Simulation summary

Formula, Case, Theory, Remark, Result
InGaZnO4 in the amorphous state, "In atom (bonded to 5 O; 3.66 Å from the defect) at an O vacancy (charge +2; the missing O was bonded to 1 In and 3 Zn; nearest metals Zn at 2.2 Å, In at 2.2 Å, Zn at 2.4 Å, Zn at 2.5 Å and Zn at 3.3 Å)", r²SCAN, "such values missed their lab check, which had only other elements; a learned potential made the glass; the sign means little, as η is near 1", quadrupole coupling C_Q of ¹¹⁵In -197 MHz; field-gradient asymmetry η 0.91
a shorted capacitor of polar (Pca21) Hf0.5Zr0.5O2 (001) between B-ended TiB2(0001) electrodes, "8 cation planes thick, ordered alloy, AlB2-type TiB2 strained to fit the film, abrupt single-domain model, polarization counted from cubic fluorite, at the interface that the polarization points toward", r2SCAN+rVV10, not checked against measurements; the film reconstructed here, areal density of contacts from the film's Zr to the electrode's B 16.4 per nm²; shortest length of contacts from the film's Zr to the electrode's B 2.51 Å; mean length of contacts from the film's Zr to the electrode's B 2.69 Å; areal density of contacts from the film's Zr to the electrode's Ti 2.5 per nm²; shortest length of contacts from the film's Zr to the electrode's Ti 3.58 Å; mean length of contacts from the film's Zr to the electrode's Ti 3.66 Å
As-terminated In0.5Ga0.5As(001) capped with Al2O3, Al atom (bonded to 3 O at 1.81 to 1.85 Å and 1 As at 2.43 Å; 1.1 Å into the amorphous Al2O3 from the interface) in a stack, r2SCAN ΔSCF on HSE06 geometries, atoms' shifts narrowly missed their lab check; one small model of the interface; the alloy is an ordered stand-in; the frozen core made Al's shifts 12% off in test molecules, core-level Al 2p binding-energy shift (relative to the mean line inside the amorphous Al2O3) -1.23 eV
"polar orthorhombic (Pca21) Hf0.5Zr0.5O2 with La on 6.25% of the cation sites, Al on 6.25% of the cation sites and compensating vacancies on 3.12% of the O sites", "stress-free, one quasi-random Hf14Zr14La2Al2O62 cell, single domain, axis 1 the long one and 3 along the polarization as counted from fluorite", HSE06, not checked against measurements; the polar phase is strongly distorted, piezoelectric constant e33 -1.46 C/m²; piezoelectric constant e31 -1.15 C/m²; piezoelectric constant e32 -1.57 C/m²; piezoelectric constant e15 -0.19 C/m²; piezoelectric constant e24 0.77 C/m²